Computed values

Compound  Symmetry  System  Method  Remark  Surface energy [J/m²]
Mg16PS15(131)  Fmm2  -  r²SCAN  -  0.79
Zr2Co2In(111)  P4/mbm  -  r²SCAN  -  1.88
spinel Y2CdSe4(100)  -  alt. termination  r²SCAN  may be polar  0.65
Zr3Co4Ge4(114)  Immm  -  r²SCAN  -  1.93
cubic LaAlO3  Pm-3m  (211) surface  r²SCAN  -  1.63
Ni4Pt5(11-2)  C2/m  -  r2SCAN+rVV10  -  2.24
Fe3Ni4  I4/mmm  (110) surface  r²SCAN  -  2.15
NiCdIn4(114)  I4/mcm  spin-paired calculation  r²SCAN  -  0.60